Simulation summary

Within r2SCAN+U, Co2 O9 Sr3 Ta1 (C2) is found to have a nearest neighbours (Co–O) of 1.78 Å, a nearest neighbours (Ta–O) of 1.93 Å and a nearest neighbours (Sr–O) of 2.57 Å. C12H21NO3S (P21) was studied in r2SCAN+rVV10, where its nearest neighbours (H–O) equals 1.01 Å, its nearest neighbours (H–N) equals 1.02 Å, its nearest neighbours (C–H) equals 1.09 Å, its nearest neighbours (C–O) equals 1.22 Å, its nearest neighbours (C–C) equals 1.50 Å and its nearest neighbours (O–S) equals 1.51 Å. Al1 Hf5 Ru4 (P4/mmm) was studied in DFT (r2SCAN), where its nearest neighbours (Hf–Ru) equals 2.77 Å and its nearest neighbours (Hf–Al) equals 2.89 Å. Cl6 Cs1 Sc1 Sn1 (P312) was studied in r2SCAN+rVV10, where its nearest neighbours (Sc–Cl) equals 2.50 Å, its nearest neighbours (Sn–Cl) equals 2.82 Å and its nearest neighbours (Cs–Cl) equals 3.43 Å. Ca1 Eu2 Te3 (P-3m1) was studied in r2SCAN+rVV10, where its nearest neighbours (Ca–Te) equals 3.19 Å and its nearest neighbours (Eu–Te) equals 3.25 Å. Within DFT (r2SCAN), Ba2 Ca1 Pd9 (R-3m) is found to have a nearest neighbours (Pd–Pd) of 2.70 Å, a nearest neighbours (Ca–Pd) of 3.15 Å and a nearest neighbours (Ba–Pd) of 3.17 Å. Within r2SCAN+rVV10, Rb1 S2 Tm1 (R-3m) is found to have a nearest neighbours (Tm–S) of 2.72 Å and a nearest neighbours (Rb–S) of 3.28 Å. Ge4 Sr5 (Pnma) was studied in DFT (r2SCAN), where its nearest neighbours (Ge–Ge) equals 2.50 Å and its nearest neighbours (Sr–Ge) equals 3.17 Å. Sc4Ni2IrZn (R-3m) was studied in DFT (r2SCAN), where its nearest neighbours (Sc–Ir) equals 2.73 Å, its nearest neighbours (Sc–Ni) equals 2.74 Å and its nearest neighbours (Sc–Zn) equals 2.80 Å. Ru1 Zn2 Zr3 (P-3m1) was studied in DFT (r2SCAN), where its nearest neighbours (Zr–Zn) equals 2.84 Å and its nearest neighbours (Zr–Ru) equals 2.86 Å. KIn4Br5 (I4/m) was studied in r2SCAN+rVV10, where its nearest neighbours (In–Br) equals 3.19 Å and its nearest neighbours (K–Br) equals 3.21 Å. Within DFT (r2SCAN), Cu2 Ir1 Ni1 (C2/m) is found to have a nearest neighbours (Cu–Cu) of 2.52 Å, a nearest neighbours (Ni–Cu) of 2.55 Å and a nearest neighbours (Ni–Ir) of 2.56 Å. Within DFT (r2SCAN), Cr2 K2 O7 (P-1) is found to have a nearest neighbours (Cr–O) of 1.60 Å and a nearest neighbours (K–O) of 2.69 Å. Ca1 Cu1 Ge2 Pt1 (I-4m2) was studied in DFT (r2SCAN), where its nearest neighbours (Cu–Ge) equals 2.47 Å, its nearest neighbours (Pt–Ge) equals 2.47 Å and its nearest neighbours (Ca–Ge) equals 3.24 Å. Ge2 Ir4 Sc1 (P42/mnm) was studied in DFT (r2SCAN), where its nearest neighbours (Ir–Ge) equals 2.44 Å and its nearest neighbours (Sc–Ge) equals 2.90 Å. Ca1 O4 Se1 (P21/c) was studied in DFT (r2SCAN), where its nearest neighbours (Se–O) equals 1.62 Å and its nearest neighbours (Ca–O) equals 2.30 Å. Within DFT (r2SCAN), F2 Ge2 O3 (P-1) is found to have a nearest neighbours (Ge–O) of 1.73 Å and a nearest neighbours (Ge–F) of 1.83 Å. Within DFT (r2SCAN), Cu2 Ga2 La1 Mg1 (P-3m1) is found to have a nearest neighbours (Cu–Ga) of 2.47 Å, a nearest neighbours (Mg–Cu) of 2.76 Å and a nearest neighbours (La–Ga) of 3.24 Å. Au7 Ca2 Ge2 (C2/m) was studied in DFT (r2SCAN), where its nearest neighbours (Au–Ge) equals 2.56 Å and its nearest neighbours (Ca–Au) equals 3.06 Å. As2 Se3 Te1 Y6 (C2/m) was studied in r2SCAN+rVV10, where its nearest neighbours (Y–Se) equals 2.81 Å, its nearest neighbours (Y–As) equals 2.82 Å and its nearest neighbours (Y–Te) equals 3.03 Å. Within DFT (r2SCAN), Ga1 Ir1 Nb2 (Pmmm) is found to have a nearest neighbours (Nb–Nb) of 2.71 Å and a nearest neighbours (Ir–Ga) of 2.76 Å. Pt1 Sb2 Sr1 (P21/m) was studied in r2SCAN+rVV10, where its nearest neighbours (Pt–Sb) equals 2.63 Å and its nearest neighbours (Sr–Sb) equals 3.43 Å. Within DFT (r2SCAN), Th4Pt3Au (Imm2) is found to have a nearest neighbours (Th–Pt) of 2.97 Å and a nearest neighbours (Pt–Au) of 3.08 Å. Ba1 P1 Rh1 (Cmce) was studied in DFT (r2SCAN), where its nearest neighbours (Rh–P) equals 2.24 Å and its nearest neighbours (Ba–Rh) equals 3.39 Å.